Computed values

Formula & Space group & Case & Functional & Result & measured \\
\hline
Mg2 O8 Si1 Sn2 & C2/m, no. 12 & - & PBEsol+D3(BJ) & V/N 11.3 Å³/atom & - \\
PbAs2S4 & R-3m & - & rev-vdW-DF2 & calculated direct band gap 0.756 eV & - \\
RbTaI6 & C2/m & - & MGGAC & calculated direct band gap 1.448 eV & - \\
Al1 Na1 Se4 Zn2 & I$\bar{4}$2m, no. 121 & - & DFT (PBEsol) & ΔE$_f$ -0.78 eV atom⁻¹ & - \\
Al2 O7 Ti2 & C2/c, no. 15 & ε = +2.25% along [001], all other strain components zero & HSE12 & calculated band gap 5.72 eV & - \\
Ga2TeSe & P-6m2 & - & PET-OMat-S+D3(BJ) (machine-learned potential) & V/N 27.2 Å³/atom & - \\
pyrochlore Lu$_2$V$_2$O$_7$ & - & - & PBEsol+DMFT & calculated band gap 0.73 eV & - \\
ordered Hf$_{0.5}$Zr$_{0.25}$Ti$_{0.25}$O$_2$ & Pm, no. 6 & +1% uniaxial deformation along [001] & PET-MAD-S 1.6 (machine-learned potential) & V/N 19.8 Å³/atom & - \\
Au2 Cu1 Ta1 & P4/mmm, no. 123 & - & PBEsol+SOC & electronic DOS in a window of about ±0.2 eV centered on the Fermi energy 0.517 states/eV per atom; average v$_F$ 6.144 10⁵ m/s & - \\
Hg1 S1 & I$\bar{4}$m2, no. 119 & - & HSE06 hybrid DFT & calculated band gap 0.39 eV & Hg1 S1 (hexagonal, P3121): band gap = 2.0 eV (300 K) \\
ZnMn2TiO6 & R3 & - & DFT (PBEsol) & V/N 9.9 Å³/atom & - \\
Mg3 S2 Se1 & R3m, no. 160 & - & MACE-MPA-0 (machine-learned potential) & ΔE$_f$ -1.36 eV atom⁻¹ & - \\